Computed values

DFT-r2SCAN predicts that ZrSi2-type hafnium disilicide has a compression modulus of 136 GPa. DFT-r2SCAN predicts that trigonal AlBaHSi (space group P3m1, trigonal) has a compression modulus of 53 GPa. r2SCAN+U predicts that orthorhombic F2O4V3 (space group Pmn2_1, orthorhombic) has a compression modulus of 191 GPa. DFT-r2SCAN gives rhombohedral CuGaIrSr (space group R3m, rhombohedral) a compression modulus of 76 GPa. r2SCAN+U gives 6H-Ba3NiO9Ru2 a compression modulus of 122 GPa. DFT-r2SCAN predicts that rhombohedral AlCuPd2Sc4 (space group R-3m, rhombohedral) has a compression modulus of 103 GPa. DFT-r2SCAN gives tetragonal As2LaRhRu (space group I-4m2, tetragonal) a compression modulus of 112 GPa. DFT-r2SCAN gives YNiAl6 (space group P4/mmm) a compression modulus of 95 GPa. DFT-r2SCAN predicts that tetragonal MgSc2Si2 (space group P4/mbm, tetragonal) has a compression modulus of 91 GPa. r2SCAN+U predicts that monoclinic CaCrLaO6V (space group Pc, monoclinic) has a compression modulus of 190 GPa. DFT-r2SCAN gives rhombohedral Cu2PdY4Zn (space group R-3m, rhombohedral) a compression modulus of 77 GPa. r2SCAN+U gives triclinic Mn2O24P6SnV3 (space group P1, triclinic) a compression modulus of 143 GPa.